| formula | symmetry | case | method | remark | result |
|---|---|---|---|---|---|
| Sc3Pd7 | #12 | - | BEEF-vdW | - | calculated band gap 0.00 eV |
| Ag3SnSe3 | #148 | Ge incorporated on the Sn sublattice (Ge_Sn), 1 out of 4 | SOGGA | doubtful: the cells may differ in a second way, such as a distortion that only some of them made, so their differences needn't come from the stated change | density of electronic states g(E) within roughly 0.4 eV on either side of the Fermi level 0.276 states/eV per atom |
| ScHfIr2(110) slab | #123 | t_film = 6.6 Å | HSE06 | doubtful: it includes the strain energy of another functional's geometry | surface energy σ 2.10 J m-2 |
| 2H-SnS2 | - | Ag incorporated on the Sn sublattice (Ag_Sn), 1 out of 9 | rVV10 | - | net spin magnetisation per cell 1 Bohr magnetons; max. atomic spin moment ms 0.163 Bohr magnetons |
| Ag4Si(110) slab | #114 | t_film = 7.7 Å | PET-OMat-S (machine-learned potential) | - | surface energy σ 0.74 J m-2 |
| Y2AgCu4Ga3 | #21 | Si incorporated on the Ga sublattice (Si_Ga) (4-fold site), 1 out of 9 | r²SCAN+SOC | - | density of electronic states g(E) within roughly 0.4 eV on either side of the Fermi level 0.487 states/eV per atom |
| Ba2MgAu6Al | - | (11-20)-oriented slab, thickness: approx. 10 Å, indexing: ordered cell | GAM | - | work function 3.83 eV |
| YSiGeTaO8 | #119 | - | r2SCAN | - | directional harmonic mean hole mass ⟨1/mh*⟩⁻¹ 2.549 m₀ |